First-principles data

ZrSSe over HfSe2 (S, Zr and Se planes from the bottom up) at the AbC AbC/AbC BcA midpoint stacking, sites lettered from the bottom, anions in capitals, strained to a common lattice; LDA (remark: not checked against measurements; rough, as the gap is nearly or fully closed); energy relative to AbC AbC stacking 34.88 meV per unit cell; interlayer spacing between the facing atomic planes 2.997 Å; electrostatic potential step (vacuum above minus below) -125.8 mV
bilayer of BiTeI (I-Bi-Te from the bottom) on BiTeI (Te-Bi-I from the bottom) midway between AbC AbC and AbC BcA stacking, sites lettered from the bottom, anions in capitals; HSE06-D3(BJ) on r²SCAN+rVV10 geometries (remark: not checked against measurements; sensitive to the layer spacing, which this method didn't relax); energy relative to AbC AbC stacking 28.78 meV per unit cell
a bilayer of ZrSSe (Se-Zr-S from the bottom) on SnSe2 midway between AbC AbC and AbC BcA stacking, sites lettered from the bottom, anions in capitals, strained to a common lattice; LDA (remark: not checked against measurements); energy relative to AbC AbC stacking 30.78 meV per unit cell; interlayer spacing between the facing atomic planes 2.967 Å; electrostatic potential step (vacuum above minus below) 59.0 mV